compound	symmetry	case	theory	remark	result
Rh$_{2}$PdAl$_{3}$	P4/mmm, tetragonal	-	rSCAN	-	energy of formation -1.05 eV/atom
Cd$_{4}$S$_{3}$Se	Pmn2$_{1}$, orthorhombic	(110) surface, t$_{film}$ = 10.9 Å	MACE-MPA-0 (machine-learned potential)	-	surface energy 0.28 J/m2
LaPbSbO$_{6}$	P312, trigonal	(11$\bar{2}$0) surface, t$_{film}$ = 8.2 Å	r2SCAN+rVV10	doubtful: it includes the strain energy of another functional's geometry	surface energy 1.37 J/m2
LaScZn2	P4/mmm	Hf substituting for La, 1 in 8	HSE06	doubtful: it includes the strain energy of another functional's geometry	substitution energy 1.05 eV
CsVS$_{2}$O$_{8}$	P$\bar{3}$, trigonal	neutral vanadium antisite on the sulfur site, 36-atom host supercell	r2SCAN	-	net spin moment of the cell 5 μB; largest spin moment on one atom 1.543 μB
YRh$_{2}$Zn$_{2}$	P4/mbm, tetragonal	(100) surface, t$_{film}$ = 14.4 Å	HSE12	-	calculated band gap 0.00 eV
NbWS$_{3}$Se	Pm, monoclinic	sheet, 2 monolayers	rVV10	doubtful	work function 5.73 eV
MoIr$_{6}$Rh	P$\bar{6}$m2, hexagonal	neutral interstitial nitrogen (N$_\text{i}$), 24-atom host supercell	MS-B86bl	-	density of states within about 0.4 eV of the Fermi level 0.885 states/eV per atom